Calculated properties

r2SCAN ΔSCF on r2SCAN+rVV10 geometries gives a Si atom (bonded to C and 3 Cl, and to O of the surface) of intact adsorbed Si(nPr)Cl3 on amorphous Al$_2$O$_3$ bearing 7.2 OH groups per square nanometer (adsorption density 0.90 nm⁻²) (remark: not checked against measurements; one small patch, and a learned potential made the glass; the surface is metastable, as it has a lower form; at best metastable, as a reacted form is lower; a bond of the surface opens) a core-level Si 2p3/2 binding-energy shift (relative to Si bonded to C and 3 Cl in gaseous Si(nPr)Cl3) of -0.91 eV, an initial-state part of the Si 2p3/2 shift (relative to Si bonded to C and 3 Cl in gaseous Si(nPr)Cl3) of -0.05 eV and a final-state (screening) part of the Si 2p3/2 shift (relative to Si bonded to C and 3 Cl in gaseous Si(nPr)Cl3) of -0.86 eV.
HSE06 ΔSCF on r2SCAN+rVV10 geometries predicts that a Si atom (in Cl3H2HfO3Si; bonded to O and 3 Cl) of the adsorbed product of the step Hf-O-H* + SiCl4 → Hf-O-SiCl3* + HCl (earlier: HfCl4 binds at O-H and loses Cl as HCl, then H2O replaces the grafted group's Cl with OH, releasing HCl (three times)) on SiO$_2$(101) (α-cristobalite, single SiOH: 4.9 nm⁻²) (adsorption density 0.61 nm⁻²) (remark: not checked against measurements; the product may have lower forms) has a core-level Si 2p3/2 binding-energy shift (relative to Si bonded to 4 Cl in gaseous SiCl4) of -1.28 eV.
r2SCAN ΔSCF on r2SCAN+rVV10 geometries predicts that a Si atom (in H3NSi3; bonded to H and N, and to 2 Ru of the surface; one of 2 alike) of reacted trisilylamine (split into H6NSi3 (on Ru) and 3 × H (on Ru)) on adsorbate-free Ru(0001) (adsorption density 0.99 nm⁻²) (remark: not checked against measurements; other products may be lower) has a core-level Si 2p3/2 binding-energy shift (relative to Si bonded to 3 H and N in gaseous SiH3(NSi2H6), after adding the adsorbate-free surface's work function) of -2.15 eV, an initial-state part of the Si 2p3/2 shift (relative to Si bonded to 3 H and N in gaseous SiH3(NSi2H6), after adding the adsorbate-free surface's work function) of 1.06 eV and a final-state (screening) part of the Si 2p3/2 shift (relative to Si bonded to 3 H and N in gaseous SiH3(NSi2H6), after adding the adsorbate-free surface's work function) of -3.21 eV.
HSE06 ΔSCF on r2SCAN+rVV10 geometries predicts that a Si atom (in Cl5Si2; bonded to 2 Cl and Si, and to O of the surface) of reacted Si2Cl6 (split into Cl5Si2 (on Hf and O) and Cl (on Hf)) on HfO$_2$($\bar{1}$11) (monoclinic, hydroxylated, 2.3 terminal OH nm⁻² + 2.3 bridging OH nm⁻²) (adsorption density 0.76 nm⁻²) (remark: not checked against measurements; other products may be lower) has a core-level Si 2p3/2 binding-energy shift (relative to Si bonded to 3 Cl and Si in gaseous Si2Cl6) of -2.06 eV.